transition-state theory on ωB97M-V//r²SCAN+rVV10 run on amorphous SiO2 surface bearing 4.1 OH groups per nm², reaction O-[C3H9Si]* + Ru(EtCp)2 → O-Ru(EtCp)* + [C3H9Si]EtCp (Ru(EtCp)2 = bis(ethylcyclopentadienyl)ruthenium) at a full inhibitor layer of (diethylamino)trimethylsilane (bound by SiMe3(NEt2) + H* → SiC3H9* + C4H11N; 2.8 per nm²), 1.45 nm² cell, gas at 10 Pa (remark: not checked against measurements; a structure isn't fully relaxed; from a constrained structure, not a true saddle; one patch of a glass that a learned potential made; the final products' energy is unknown; the slab has a lower form; with estimated vibrations) finished: log₁₀ of the net reaction rate per surface site (s⁻¹) at 150 °C, side reactions ignored = -30.0, log₁₀ of the net reaction rate per surface site (s⁻¹) at 250 °C, side reactions ignored = -24.9, log₁₀ of the net reaction rate per surface site (s⁻¹) at 350 °C, side reactions ignored = -21.4